First-principles data

1. Sc2V3O8 (C2/m): DFT-PBEsol density of states within about 0.4 eV of the Fermi level 0.474 states/eV per atom, spin polarisation near the Fermi level 69.22 %, shear modulus (Hill average) 74.67 GPa, Young's modulus (Hill average) 197.9 GPa, largest spin moment on one atom 1.369 μB, Poisson's ratio (Hill average) 0.325
2. orthorhombic Ca3SiO (Imma, no. 74), Si-site P, 1 in 8: DFT-r2SCAN (remark: doubtful) substitution energy -0.93 eV